First-principles data

amorphous In-Ga-Zn oxide (In:Ga:Zn = 1:2:1), Ga atom (with a share of the trapped electrons; neighbours O at 1.89, 1.93 and 1.98 Å; nearest metal In at 2.60 Å; 2.78 Å from the defect) at interstitial H (charge -1; as a hydroxyl; nearest metals Zn at 2.3 Å, Zn at 2.4 Å, Zn at 2.6 Å, Ga at 2.8 Å and Ga at 3.5 Å) / LAK ΔSCF on r2SCAN geometries (remark: not checked against measurements; a learned potential made the glass; metals trap two of the electrons, and in HSE06 such forms are almost never as stable as charge +1; includes a lasting rearrangement of the glass; without the cell's charged background, about 0.2 eV higher per unit of positive charge) / gallium 2p core-level binding energy minus its mean value in the film without defects: -0.12 eV
In-Ga-O in the amorphous phase (In:Ga at. ratio 2:1), Ga atom (neighbours O at 1.82, 1.86 and 1.94 Å; H at 1.66 Å; nearest metal In at 3.16 Å; 1.66 Å from the defect) at an O vacancy holding one H (charge +1; as H on metal; the missing O was bonded to 2 In and 1 Ga; nearest metals Ga at 1.9 Å, In at 2.1 Å, In at 2.4 Å, Ga at 3.0 Å and In at 3.1 Å) / HSE06 ΔSCF on r2SCAN geometries (remark: not checked against measurements; a learned potential made the glass; without the cell's charged background, about 0.2 eV higher per unit of positive charge) / gallium 2p core-level binding energy minus its mean value in the film without defects: 0.40 eV
Ga-Zn-O in the amorphous phase (Ga:Zn at. ratio 2:1), Ga atom (neighbours O at 1.83, 1.83 and 1.94 Å; H at 1.60 Å; nearest metal Zn at 2.80 Å; 1.6 Å from the defect) at an O vacancy holding one H (charge +1; as H on metal; the missing O was bonded to 2 Ga and 2 Zn; nearest metals Ga at 2.2 Å, Zn at 2.4 Å, Ga at 2.4 Å, Zn at 2.6 Å and Ga at 3.5 Å) / r2SCAN ΔSCF (remark: not checked against measurements; a learned potential made the glass; without the cell's charged background, about 0.2 eV higher per unit of positive charge) / gallium 2p core-level binding energy minus its mean value in the film without defects: 0.00 eV
In-Ga-Zn oxide (amorphous, 1:4:1 metal atomic ratio), Ga atom (neighbours O at 1.82, 1.85, 1.88 and 1.88 Å; nearest metal Zn at 2.81 Å), quenched, defect-free, sample ID 6 / LAK ΔSCF on r2SCAN geometries (remark: not checked against measurements; a learned potential made the glass) / gallium 2p core-level binding energy minus its mean value in the film without defects: -0.15 eV
In-Ga-O in the amorphous phase (In:Ga at. ratio 1:5), Ga atom (neighbours O at 1.88, 1.91, 1.94, 1.95 and 2.04 Å; nearest metal Ga at 3.13 Å), quenched, defect-free, sample ID 3 / LAK ΔSCF on r2SCAN geometries (remark: not checked against measurements; a learned potential made the glass) / gallium 2p core-level binding energy minus its mean value in the film without defects: -0.01 eV
wurtzite gallium nitride in P6₃mc, substitutional Be on the Ga site neighboring a N vacancy defect, charge 0, atom: Ga with 3 N at 1.96 Å, 1.9 Å from the defect / PBEsol ΔSCF on r2SCAN geometries (remark: such values missed their lab check, which had only other elements) / Ga 2p core-level shift relative to the perfect crystal: 0.12 eV
Ga-Zn-O in the amorphous phase (Ga:Zn at. ratio 5:1), Ga atom (with a share of the trapped electrons; neighbours O at 1.97, 1.97, 2.04 and 2.08 Å; nearest metal Ga at 2.44 Å; 2.24 Å from the defect) at interstitial H (charge -1; as a hydroxyl; nearest metals Ga at 2.2 Å, Zn at 2.5 Å, Ga at 2.5 Å, Ga at 2.7 Å and Ga at 3.1 Å) / HSE06 ΔSCF on r2SCAN geometries (remark: not checked against measurements; a learned potential made the glass; metals trap two of the electrons; includes a lasting rearrangement of the glass; without the cell's charged background, about 0.2 eV higher per unit of positive charge) / gallium 2p core-level binding energy minus its mean value in the film without defects: -0.55 eV
Al₂O₃ on (0001) Al₀.₂₅Ga₀.₇₅N, Ga atom (bonded to 3 N at 1.90 to 1.92 Å and 1 F at 1.98 Å; bonded to the added F; 1.2 Å into the Al0.25Ga0.75N from the interface at the Ga face (0001) of Al0.25Ga0.75N) at an O vacancy with added F (charge +1; 0.8 Å into the amorphous Al2O3 from the interface at the Ga face (0001) of Al0.25Ga0.75N) in a stack / r2SCAN ΔSCF on HSE06 geometries (remark: atoms' shifts narrowly missed their lab check; one small model of the interface; the glass has partly ordered) / EB(Ga 2p, with defect) − EB(Ga 2p, same atom without defect): 1.07 eV
CuAu-I ordered In₀.₅Ga₀.₅As, substitutional Ru on the Ga site, In and Ga in alternate (001) planes (the real alloy is mostly random), charge +1, atom: Ga with 4 As at 2.47 to 2.53 Å, 4.1 Å from the defect / PBEsol ΔSCF on r2SCAN geometries (remark: such values missed their lab check, which had only other elements; one k-point can split like atoms by about 0.3 eV) / Ga 2p core-level shift relative to the perfect crystal: 0.09 eV
zinc-blende gallium arsenide in F4̄3m, substitutional N on the As site neighboring an As vacancy defect, charge +3, atom: Ga with 1 N at 1.97 Å and 2 As at 2.45 Å, 2.0 Å from the defect / PBEsol ΔSCF on r2SCAN geometries (remark: such values missed their lab check, which had only other elements; one k-point can split like atoms by about 0.3 eV; less sure, as charge may have moved towards the hole) / Ga 2p core-level shift relative to the perfect crystal: 1.37 eV
SiO₂/GaN stack with interfaces on the polar GaN faces, Ga atom (bonded to 3 N at 1.90 to 1.91 Å and 1 S at 2.25 Å; bonded to the added S; 1.5 Å into the GaN from the interface at the N face (000-1) of GaN) at an N dangling bond (backed by three Ga) with S in place of the N (charge 0; 0.4 Å into the GaN from the interface at the N face (000-1) of GaN) in a stack / r2SCAN ΔSCF on HSE06 geometries (remark: atoms' shifts narrowly missed their lab check; one small model of the interface) / EB(Ga 2p, with defect) − EB(Ga 2p, same atom without defect): 0.04 eV
Ga-Zn-O in the amorphous phase (Ga:Zn at. ratio 1:2), nearest metal to an H on metal at an O vacancy holding two H (charge +2) / LAK ΔSCF on r2SCAN geometries (remark: not checked against measurements; a learned potential made the glass; without the cell's charged background, about 0.2 eV higher per unit of positive charge) / average Ga 2p binding energy shift for 4 sites occupied by Ga, with respect to the Ga average in the defect-free film: 0.44 eV / Ga 2p CLS (min. of 4 Ga sites, site BE minus average Ga BE in the defect-free film): -0.01 eV / Ga 2p chemical shift with respect to the average Ga 2p binding energy in the defect-free film, highest of 4 sites where that atom is gallium: 0.97 eV